DFT results

## amorphous Al2O3 with 7.2 OH per nm², MoO2Cl2 adsorbed on a full inhibitor layer of benzenethiol (bound by PhSH + OH* → C6H5S* + H2O; 2.7 per nm²), less one molecule per cell,, 1.11 nm² cell
transition-state theory on rev-vdW-DF2//r2SCAN+rVV10 results
remark: not checked against measurements; one patch of a glass that a learned potential made; the slab has a lower form; with estimated vibrations
E_a(molecular desorption, 400 °C) in the Arrhenius rate law: 1.04 eV
log10 of the rate constant for non-dissociative desorption in s⁻¹ at 250 °C: 7.2
log10 of the rate constant for non-dissociative desorption in s⁻¹ at 400 °C: 9.5
log10 of the rate constant for non-dissociative desorption in s⁻¹ at 550 °C: 10.9

## Ge, Cu at a substitutional site
DFT-HSE06 results
remark: an unsure finite-size correction; spin-orbit coupling matters here, and is left out; less sure for a partly filled d or f shell; a charge may not be stable; a less sure level; this method missed its lab check
(1−/2−) defect level above the top of the valence band: 0.48 eV
(1−/2−) defect level below the bottom of the conduction band: 0.28 eV
measured: Ge (Fd-3m): defect level above the valence band = 0.32 eV (for Cu, second (middle) acceptor level, substitutional), defect level below the conduction band = 0.26 eV (for Cu, acceptor, substitutional, 2-/3-, Hall vs temperature)

## Ir(211) with adsorbed CH3CH2CHC
rev-vdW-DF2 results
shortest C-Ir distance (adsorbate C, surface Ir): 2.00 angstrom
longest C-C bond length in the adsorbate: 1.52 angstrom

## amorphous indium gallium zinc oxide with an atomic ratio of In:Ga:Zn = 4:1:1, In atom (bonded to 6 O; 2.74 Å from the defect) at an O vacancy holding two H (charge +2; as one H on metal and a hydroxyl; the missing O was bonded to 3 In and 1 Zn; nearest metals Zn at 1.9 Å, In at 2.1 Å, In at 2.2 Å, In at 2.4 Å and In at 3.6 Å)
HSE06 on r2SCAN geometries results
remark: such values missed their lab check, which had only other elements; a learned potential made the glass
¹¹⁵In quadrupole coupling C_Q (eQV_zz/h): 140 MHz

## La,Gd-codoped polar orthorhombic (Pca2_1) ZrO2 with La on 3.12% and Gd on 3.12% of the cation sites and compensating vacancies on 1.56% of the O sites, stress-free, one quasi-random Zr30LaGdO63 cell
DFT-r2SCAN results
remark: not checked against measurements
mean high-frequency relative permittivity: 4.98

## gaseous ScCl2Br, name: bromodichloroscandium
binary-encounter-Bethe (BEB) theory on Hartree-Fock orbitals with an ωB97M-V threshold results
remark: not checked against measurements; Hartree-Fock's electronic state may differ from DFT's
total EI cross section (12 eV): 0.149 Å²
total EI cross section (15 eV): 1.86 Å²
total EI cross section (20 eV): 5.39 Å²
total EI cross section (30 eV): 9.51 Å²
total EI cross section (50 eV): 12.5 Å²
total EI cross section (70 eV): 13.0 Å²

## step NH2* + O* → NH* + OH* on RuAl(100) with Al termination
rev-vdW-DF2 results
breaking N-H bond distance at the TS: 3.86 angstrom
H-O separation at the saddle point for the nascent bond: 0.97 angstrom
transition-state imaginary-mode wavenumber with immobile slab atoms, sign dropped: 308 1/cm
net charge on the adsorbate at the saddle point (Bader partitioning): -2.37 e
ZPE(TS) − ZPE(reactant state): -0.07 eV

## gas-phase reaction Ru(tmm)(CO)2 + Si(OH)(CH3)(OSiH3)2 → RuH(OSi(CH3)(OSiH3)2)(tmm)(CO)2, second reactant: a molecular model of a silanol beside a methyl; surface modeled: a low-k organosilicate; tmm: trimethylenemethane
transition-state theory with Eckart tunneling on ωB97M-V//ωB97X-D3(BJ) results
remark: not checked against measurements; in ωB97M-V at 300 °C it's limited by the product's own Gibbs energy, so only an upper bound; the pair has a much lower bound form, so the molecule may stay on the site instead; a species has a lower, rearranged form; needs a change of spin, so may be far slower; a species is a high-lying triplet, not what would really form
log10 P_rxn (per collision, singlet channel, T = 100 °C, high-pressure limit): -24.8
log10 P_rxn (per collision, singlet channel, T = 200 °C, high-pressure limit): -20.8
log10 P_rxn (per collision, singlet channel, T = 300 °C, high-pressure limit): -18.1
log10 P_rxn (per collision, singlet channel, T = 400 °C, high-pressure limit): -16.2

## rutile TiO2 codoped with 1 Zn_Ti and 1 W_Ti per 8 f.u., lowest arrangement found, stress-free, space group Cm, the ideal rutile cell's axes a ≤ b, single domain at 0 K and fixed strain
DFT (LDA) results
remark: the same calculation in r2SCAN+rVV10 missed its lab check; functionals give different space groups; the cell is polar, so this may be a frozen ferroelectric's response; undoped rutile TiO2 comes out much too soft
effective k value along b over ±1 MV/cm: 119
b-axis induced polarization at E = 1 MV/cm (stiffer bias polarity): 9.36 μC cm⁻²
stored energy density U under an electric field of 1 MV/cm in the less polarizable sense along b: 4.33 J/cm³
b-axis polarization induced by a 1 MV/cm field of the softer polarity: 11.57 μC cm⁻²
ESD at 1 MV/cm along b (softer bias polarity): 5.89 J/cm³

## the aqueous cleavage of the Si-N bond of Si(NH2)2(OH)-NHSiH3 (a cluster model of silicon nitride) by HF, 3 further explicit waters, etchant at 1 mol/L, an alternative to the lowest path found, associative path
ωB97M-V/SMD//B3LYP-D4 results
remark: this method missed its lab check; ωB97M-V's Si-N barriers are far below those from measured etch rates
free energy of activation ΔG_act (25 °C, max. rise from reactants or any prior minimum): 52.3 kJ mol⁻¹

## a-InZnO (In:Zn = 1:3), O atom (bonded to 1 In and 3 Zn at 1.91 to 2.11 Å), defect-free, quenched sample 4
HSE06 on r2SCAN geometries results
remark: such values missed their lab check; a learned potential made the glass
¹⁷O quadrupole coupling constant (C_Q): -1.24 MHz

## Al(CH3)2Cl adsorbed on Mo(110)
rev-vdW-DF2 results
remark: some starts fell apart, so it may be short-lived
ΔE_ZPE,ads: -0.01 eV
Bader net charge Q_ads: -0.31 e
ΔWF on adsorption, 1.12 nm² per adsorbate: -0.47 eV
largest harmonic frequency of the adsorbed species: 3009 1/cm

## F–Rb pair (neutral atoms, isolated), lowest electronic state found, relative to the separate atoms
scalar-relativistic PBE0 results
remark: not checked against measurements
energy relative to the separated atoms at R = 0.15 Å: 11001.1 eV
energy relative to the separated atoms at R = 0.2 Å: 6428.3 eV
energy relative to the separated atoms at R = 0.25 Å: 4098.2 eV
energy relative to the separated atoms at R = 0.3 Å: 2697.7 eV
energy relative to the separated atoms at R = 0.35 Å: 1836.8 eV
energy relative to the separated atoms at R = 0.4 Å: 1292.2 eV

## amorphous HfO2 with 6.7 OH per nm², reaction [C2H5O]* + Hf(NMe2)4 → NMe2* + [C2H5O]Hf(NMe2)3 (Hf(NMe2)4 = tetrakis(dimethylamido)hafnium) at a full inhibitor layer of ethanol (bound by EtOH + OH* → C2H5O* + H2O; 5.9 per nm²), less one molecule per cell,, 1.19 nm² cell
ωB97M-V//r2SCAN+rVV10 results
remark: not checked against measurements; one patch of a glass that a learned potential made
E(adsorbed products) − E(separated reactants): -0.66 eV
ΔE_rxn (separated reactants → separated products): 0.28 eV

## H-covered Si(001)-2×1, reaction Si3H8(g) + H* → SiH3* + Si2H6(g) (exchange with a surface group; the molecule's Si atom gives one of its own H atoms to the leaving group, and takes the surface's) at a surface Ge atom next to Si, 2.36 nm² cell
transition-state theory on rev-vdW-DF2//r2SCAN+rVV10 results
remark: not checked against measurements
decadic logarithm of the rate per available site in 1/s, from the gas phase over the barrier, at 1 Torr and 400 °C: -8.1
decadic logarithm of the rate per available site in 1/s, from the gas phase over the barrier, at 1 Torr and 600 °C: -5.9
decadic logarithm of the rate per available site in 1/s, from the gas phase over the barrier, at 1 Torr and 800 °C: -4.6
decadic logarithm of the rate per available site in 1/s, from the gas phase over the barrier, at 1 Torr and 1000 °C: -3.6
log10[k(400 °C)/s⁻¹], starting from the adsorbed state: 0.9
log10[k(600 °C)/s⁻¹], starting from the adsorbed state: 3.6

## gas-phase ion-pair formation e⁻ + AlMe2(NH2) → AlMe(NH2)⁺ + CH3⁻ + e⁻
CCSD(T)//ωB97X-D3(BJ) results
remark: not checked against measurements
E_th (thermochemical, 0 K): 9.94 eV

## t-Hf0.5Zr0.5O2 (101) slab in vacuum (P42/nmc, 2 cation layers), indexed on a 3.6 × 3.6 × 5.2 Å cell, Hf and Zr in alternate planes, with 4 × (O replaced by 2 F) on each face per 45 Å² cell
LDA on r2SCAN+rVV10 geometries results
remark: not checked against measurements; the film left that phase as it relaxed, and what it became depends on the search; the phase may yet survive in DFT
slab excess energy over the bulk crystal and isolated HF and H2O at 0 K, divided by the combined area of both faces: -1.285 J/m²
formation energy relative to bulk monoclinic P21/c and gas-phase HF and H2O at 0 K: -819.4 meV per cation
reaction energy relative to the bare film per O replaced by 2 F, consuming HF and releasing H2O (negative if favorable): -1.879 eV
size of the vacuum-level shift from one face to the other: 0.00 eV

## amorphous indium gallium zinc oxide with an atomic ratio of In:Ga:Zn = 10:1:1, O atom (of a hydroxyl; neighbours In at 2.16 Å (which has 6 O), In at 2.16 Å (6 O), Zn at 2.39 Å (5 O); H at 0.985 Å; 0.98 Å from the defect) at interstitial H (charge +1; as a hydroxyl; nearest metals Zn at 2.2 Å, In at 2.5 Å, In at 2.6 Å, In at 2.7 Å and In at 2.9 Å)
DFT-r2SCAN results
remark: not checked against measurements; a learned potential made the glass; without the cell's charged background, about 0.2 eV higher per unit of positive charge; with the core hole its sign may differ
initial-state contribution to the O 1s binding energy shift from the average over O atoms in the defect-free film: 0.35 eV
defect-induced initial-state shift in the O 1s binding energy of the same atom: 1.04 eV

## Cu adatom on W(100)
transition-state theory on PBEsol with r2SCAN+rVV10's prefactor results
remark: the same calculation in r2SCAN+rVV10 missed its lab check on barriers
site-to-site jump frequency per path along the second-easiest direction at 25 °C: 0.010 s⁻¹
site-to-site jump frequency per path along the second-easiest direction at 100 °C: 8.6 s⁻¹
site-to-site jump frequency per path along the second-easiest direction at 250 °C: 18000 s⁻¹
site-to-site jump frequency per path along the second-easiest direction at 400 °C: 1.2e+06 s⁻¹

## SiMe3(NMe2) adsorbed on amorphous SiO2 with 4.1 OH per nm², coverage 0.69 per nm², intact
RPBE-D3//r2SCAN+rVV10 results
remark: the same calculation in r2SCAN+rVV10 missed its lab check; one small patch, and a learned potential made the glass; the surface is metastable, as it has a lower form
ΔE_ads (negative means binding): -1.11 eV

## bare CoSi2(111), ending in a Si-Co-Si trilayer, C atom (in C2H5; bonded to 2 H and C, and to Si of the surface) of reacted ZnEt2 (split into C2H5Zn (on Co and Si) and C2H5 (on Si)), coverage 0.91 per nm²
r2SCAN on r2SCAN+rVV10 geometries results
remark: other products may be lower
ground-state partial charge on C from Bader analysis: -0.64 e
Bader charge of C with the core hole (hole charge included): -1.34 e
Bader electrons gained by the adsorbate upon core-hole creation (overestimates the charge transfer): 0.49

## reaction Ta((CH3)3CN)(NH3)* → Ta((CH3)3CN)* + NH3* on N-terminated ε-TaN(10-11)
r2SCAN+rVV10//rev-vdW-DF2 results
remark: this method puts whole depositions too far uphill
reaction energy for separately adsorbed reactants and products: -0.29 eV

## aqueous half-reaction [SeO3(OH)]⁻ + 2 H⁺ + 2 e⁻ ⇌ [SeO2(OH)]⁻ + H2O
ωB97M-V/SMD//B3LYP-D4 with 12 explicit outer waters results
remark: the method's mean absolute error on like measurements is 0.19 V
standard electrode potential vs SHE: 0.89 V

## gaseous RhCl2⁻, anion of: rhodium dichloride
ωB97M-V//ωB97X-D3(BJ) results
2S+1 (ground state): 3

## alpha-MoSi2 [I4/mmm, tetragonal], substitutional In impurity at the Mo site
RPBE results
remark: not checked against measurements
lowest eigenvalue of the elastic dipole tensor (positive for lattice expansion): 10.4 eV
second-largest principal component of the elastic dipole tensor (positive if the defect expands the lattice): 17.4 eV
elastic dipole tensor, max. principal value (> 0 for expansion): 17.4 eV

## gas-phase dissociative ionization e⁻ + Re(O)Me → ReMe + O⁺ + 2 e⁻
CCSD(T)//ωB97X-D3(BJ) results
remark: not checked against measurements; some of this molecule's thresholds have a large triples correction; includes a large, rough spin-orbit shift
E_th (thermochemical, 0 K): 19.94 eV

## gas-phase ion-pair dissociation e⁻ + HfCl3(NSi2H6) → HfCl2(NSi2H6)⁺ (rearranged) + Cl⁻ + e⁻
r2SCAN-D4//ωB97X-D3(BJ) results
remark: not checked against measurements
E_th (thermochemical, 0 K): 8.01 eV

## CHC* dissociation into CH* and C* on Ni(111)
harmonic transition-state theory on RPBE//rev-vdW-DF2 results
log10 k_fwd (s⁻¹) at 200 °C: -1.1
log10 k_fwd (s⁻¹) at 300 °C: 1.3
log10 k_fwd (s⁻¹) at 400 °C: 3.1
log₁₀(k_−1/s⁻¹), reverse step, per site with θ = 1 for each reacting adsorbate, T = 300 °C: 5.8

## clean amorphous InGaZnO4 surface, Si atom (in Cl5Si2; bonded to 2 Cl and Si, and to O of the surface) of reacted Si2Cl6 (split into Cl5Si2 (on O and Zn) and Cl (on Ga)), coverage 0.86 per nm²
PBEsol ΔSCF on r2SCAN+rVV10 geometries results
remark: its lab check passed, but had no case like this; one small patch, and a learned potential made the glass; other products may be lower
BE(Si 2p3/2) relative to E_vac of the surface prior to adsorption (single-line experimental calibration): 108.05 eV

## dissociation of cyclo[C(CH2CH3)(SiH3)CHCHCHCH]* into cyclo[C(CH2CH3)(SiH2)CHCHCHCH]* and H* on the Ru/Si-terminated (110) slab of CsCl-type RuSi
r2SCAN+rVV10//rev-vdW-DF2 results
remark: the same calculation in rev-vdW-DF2 missed its lab check; it probably has a faster way to split
forward barrier E_a,fwd, referenced to the adsorbed reactant: 0.32 eV
E_a,app (from the gas-phase reactant): -2.40 eV

## B–Cs pair (neutral atoms, isolated), lowest electronic state found, spin-unrestricted
scalar-relativistic r2SCAN results
⟨S²⟩ value at R = 0.2 Å: 0.00
⟨S²⟩ value at R = 0.25 Å: 0.00
⟨S²⟩ value at R = 0.3 Å: 0.00
⟨S²⟩ value at R = 0.35 Å: 2.00
⟨S²⟩ value at R = 0.4 Å: 2.01
⟨S²⟩ value at R = 0.5 Å: 2.30

## NiAl [Pm-3m], step along [011] on the Al-ended (100) surface, unreconstructed, one layer high, from the vicinal (6 -1 1) surface with terraces 12.2 Å wide, second lowest-energy edge termination in PBEsol at midway chemical potentials, whose least coordinated atom is Al with 6 neighbours, stoichiometric
r2SCAN+rVV10 on rescaled PBEsol geometries results
remark: such dipoles came out smaller than the few measured ones
step-induced dipole moment μ per edge repeat (μ > 0 lowers the work function): 0.060 D